Compound & Space group & Functional & Result \\
\hline
SiAsCl & Pnnm & r2SCAN+D4 & volume 24.4 Å³/atom \\
LaSeF & P63/mmc & r²SCAN & electronic permittivity by r2SCAN 5.80 \\
AlGeTe & R$\bar{3}$m & r2SCAN+rVV10 & density-of-states mass of the electrons 0.13 mₑ; electron mass in the lightest direction 0.07 mₑ; electron mass in the heaviest direction 0.56 mₑ; electrons' distance to the next band at their edge 1.22 eV; density-of-states mass of the holes 0.53 mₑ; hole mass in the lightest direction 0.15 mₑ \\
ullmannite-type IrBiTe & - & r²SCAN & magnetic moment 0.00 μB/atom \\
TaRbOCl$_4$ & P4 & r2SCAN+rVV10 & volume 26.2 Å³/atom \\
rock-salt BaO & Fm$\bar{3}$m & r2SCAN with spin-orbit coupling & split-off energy of the valence edge in r2SCAN 0.249 eV; spin splitting at the valence edge in r2SCAN 0.000 meV; Rashba coefficient of the valence edge in r2SCAN 0.00 eV Å; spin splitting at the conduction edge in r2SCAN 0.000 meV; Rashba coefficient of the conduction edge in r2SCAN 0.00 eV Å \\
PtPdLa$_2$P$_2$ & P$\bar{6}$m2 & GGA-PBEsol & resistivity at 300 K 49.7 μΩ cm \\
Ge2Sb2Te5 & Cm & r2SCAN+D4 & energy above competing phases 10 meV/atom \\